DFT-LDA predicts that wurtzite BP (+0.75% biaxial strain in the (11-20) plane) has a strain energy of 1.780 meV/atom and a mean in-plane stress (negative in compression) of 3.434 GPa. PET-MAD-S 1.6 (machine-learned potential) predicts that Cs2PoBrCl5 (space group I4mm) (+3% biaxial strain in the (100) plane) has a strain energy of 4.136 meV/atom and a mean in-plane stress (negative in compression) of 0.616 GPa. r²SCAN gives K3F2Br (space group Immm) (+3% uniaxial strain along [100]) a strain energy of 1.471 meV/atom and a uniaxial stress (tension positive) of 0.616 GPa. r²SCAN gives CuAg2C3N3S3 (space group Cm) (+1.2% biaxial strain in the (001) plane) a strain energy of 0.780 meV/atom and a mean in-plane stress (negative in compression) of 0.498 GPa. GGA-PBEsol predicts that CuAu-ordered GaAlAs2 (space group P-4m2) (-2.25% biaxial strain in the (100) plane, other dimensions held) has a strain energy of 13.34 meV/atom and a mean in-plane stress (negative in compression) of -4.299 GPa. PET-MAD-S 1.6 (machine-learned potential) gives Li3Sc3Ag3Al2Ga (space group Imm2) (+0.5% biaxial strain in the (001) plane) a strain energy of 0.237 meV/atom and a mean in-plane stress (negative in compression) of 0.434 GPa. rev-vdW-DF2 gives wurtzite ZnTe (space group P6_3mc) (+2.4% biaxial strain in the (10-10) plane, other dimensions held) a strain energy of 10.84 meV/atom and a mean in-plane stress (negative in compression) of 2.312 GPa. r²SCAN predicts that rhombohedral perovskite LaGaO3 (+3.6% uniaxial strain along [1-100]) has a strain energy of 10.99 meV/atom and a uniaxial stress (tension positive) of 8.170 GPa. PET-OMAD-S+D3(BJ) (machine-learned potential) predicts that intermetallic BaCaZnBi2 (space group Cmc2_1) (+1.5% biaxial strain in the (001) plane) has a strain energy of 4.773 meV/atom and a mean in-plane stress (negative in compression) of 1.603 GPa. PET-OMat-S (machine-learned potential) predicts that GaAl2BP4 (space group R3m) (+1.2% biaxial strain in the (0001) plane) has a strain energy of 3.124 meV/atom and a mean in-plane stress (negative in compression) of 2.204 GPa. PET-OMAD-S (machine-learned potential) predicts that alpha-AgAlO2 (-1.5% uniaxial strain along [1-100]) has a strain energy of 2.170 meV/atom and a uniaxial stress (tension positive) of -4.204 GPa. PET-OMat-S (machine-learned potential) predicts that Nb2TiSiC4 (space group P3m1) (+3% shear strain between [1-100] and [0001]) has a strain energy of 1.896 meV/atom and a shearing stress of 1.502 GPa. PET-OMAD-S (machine-learned potential) predicts that barium calcium zinc germanide (BaCa3Zn4Ge4) (space group C2/m) (-2.4% uniaxial strain along [001]) has a strain energy of 4.884 meV/atom and a uniaxial stress (tension positive) of -2.827 GPa. r²SCAN gives Rb3BAs2 (space group C2/c) (+5.4% shear strain between [001] and [010]) a strain energy of 2.335 meV/atom and a shearing stress of 0.395 GPa. vdW-DF2 predicts that tellurantimony (Sb2Te3) (+3.6% shear strain between [1-100] and [11-20]) has a strain energy of 3.192 meV/atom and a shearing stress of 0.748 GPa. MACE-MPA-0+D3(BJ) (machine-learned potential) gives LaYMo2N6 (space group Pm) (-2.4% uniaxial strain along [001]) a strain energy of 2.641 meV/atom and a uniaxial stress (tension positive) of -2.255 GPa. r²SCAN predicts that open-framework Si (Si24) (space group Cmcm) (-0.5% biaxial strain in the (010) plane) has a strain energy of 0.618 meV/atom and a mean in-plane stress (negative in compression) of -0.924 GPa. MACE-MPA-0 (machine-learned potential) predicts that barium arsenide (Ba2As) (space group I4/mmm) (+3% biaxial strain in the (100) plane, other dimensions held) has a strain energy of 14.09 meV/atom and a mean in-plane stress (negative in compression) of 1.820 GPa. rev-vdW-DF2 gives Sr4As2ClBr (space group P2/m) (+2% biaxial strain in the (100) plane, other dimensions held) a strain energy of 6.288 meV/atom and a mean in-plane stress (negative in compression) of 1.501 GPa. SevenNet-l3i5 (machine-learned potential) predicts that lead oxide (Pb2O3) (space group P2_1/c) (+2% uniaxial strain along [100]) has a strain energy of 1.950 meV/atom and a uniaxial stress (tension positive) of 1.901 GPa. rigid-ion Morse (force field) predicts that lithium niobate-type MgTiO3 (-1.5% uniaxial strain along [0001], other dimensions held) has a strain energy of 2.418 meV/atom and a uniaxial stress (tension positive) of -5.104 GPa. GGA-PBEsol gives magnesium zinc telluride (MgZn3Te4) (space group P-43m) (+3% biaxial strain in the (110) plane) a strain energy of 13.29 meV/atom and a mean in-plane stress (negative in compression) of 2.387 GPa. SevenNet-0 (machine-learned potential) predicts that Ba2ScBiO6 (space group R-3) (-2% biaxial strain in the (0001) plane) has a strain energy of 8.881 meV/atom and a mean in-plane stress (negative in compression) of -4.773 GPa. GFN1-xTB (tight binding) gives Ga7N2P2As3 (space group R3m) (+1.5% biaxial strain in the (0001) plane, other dimensions held) a strain energy of 4.537 meV/atom and a mean in-plane stress (negative in compression) of 2.296 GPa.